Calculated properties

Within r²SCAN+rVV10, the (0001) surface of Ag1 Sb1 Te1 (P3m1, No. 156) is found to have a surface energy per unit area of 0.26 J m⁻². The (031) surface of As2 Au2 Na1 Y1 (Pnnm, No. 58) was studied in r²SCAN+rVV10, where its surface energy per unit area equals 0.82 J m⁻². Within r²SCAN, the (101) surface of Co1 Cr1 Cu1 H4 Ni1 (I-4m2, No. 119) is found to have a surface energy per unit area of 1.09 J m⁻². The (110) surface of Mn4 N4 Na1 (I4/m, No. 87) was studied in r²SCAN, where its surface energy per unit area equals 0.96 J m⁻². The (100) surface of Ti4ON4 (I4/m) was studied in r²SCAN, where its surface energy per unit area equals 1.41 J m⁻². Within r²SCAN, the (331) surface of Cd2Nb2O6F (Fd-3m) is found to have a surface energy per unit area of 0.67 J m⁻². The (11-20) surface of Co1 Fe7 Rh6 (R-3, No. 148) was studied in r²SCAN, where its surface energy per unit area equals 2.27 J m⁻². Within r²SCAN, the (100) surface of Co1 Ge2 Mn5 (Amm2, No. 38) is found to have a surface energy per unit area of 1.35 J m⁻². The (01-12) surface of Ba2 Cr3 Hg6 O24 Os4 Sc1 (R-3, No. 148) was studied in r²SCAN+rVV10 (remark: may be polar), where its surface energy per unit area equals 1.32 J m⁻². The (0001) surface of B4 Cd2 Zr3 (R3m, No. 160) was studied in r²SCAN, where its surface energy per unit area equals 0.94 J m⁻². The (012) surface of MnFe3B4 (Pm) was studied in r²SCAN, where its surface energy per unit area equals 2.13 J m⁻². Within r²SCAN, the (111) surface of In3 Na1 (Pm-3m, No. 221) is found to have a surface energy per unit area of 0.39 J m⁻².